Calculated properties

DFT-PBEsol gives a (110) thin film of AuIn2 (ca. 9 Å thick) a lattice constant a of 4.617 Å, a lattice constant b of 6.530 Å, a mean distance to the nearest neighbour of 2.821 Å and a height between the outermost atoms of 7.277 Å. PET-OMat-S (machine-learned potential) gives a Pb-on-Mg substitution (Pb_Mg) (4-fold site) in Mg2AuZnSn2 in #160 (1 out of 8) a substitution energy of 0.82 eV. PBE+D2 predicts that ordered TiCl1.5I1.5 in #6 (remark: doubtful: it includes the strain energy of another functional's geometry) has a formation energy of -1.41 eV per atom. DFT (LDA) gives In substituting for Si (next to 1 Co and 3 Ni) in Co2NiSi6 in P-3m1 (4.17% In) a density of states within about 0.4 eV of the Fermi level of 0.275 states/eV per atom.